Calculated properties

Within r2SCAN+rVV10, SbAs₃Se₆ (space group No. 2) is found to have a formation energy of -0.16 eV per atom.

LiZn₁₂ (space group No. 139) was studied in r2SCAN, where its formation energy equals -0.04 eV per atom.

YNiPb (space group No. 62) was studied in r2SCAN, where its formation energy equals -0.50 eV per atom.

BaIn₂O₄ (space group No. 14) was studied in r2SCAN, where its formation energy equals -2.15 eV per atom.

Within r2SCAN, NiSn (space group No. 194) is found to have a formation energy of -0.21 eV per atom. Measurements on NiSn (phase not stated) find a formation enthalpy of -62.7 kJ/mol (298 K).

Within r2SCAN, Sr₃Ti₃O₈ (space group No. 12) is found to have a formation energy of -3.27 eV per atom.

Within r2SCAN, GdPt₄In (space group No. 216) is found to have a formation energy of -0.86 eV per atom.

Within r2SCAN+rVV10, Sc₅GeTe₄ (space group No. 166) is found to have a formation energy of -1.31 eV per atom.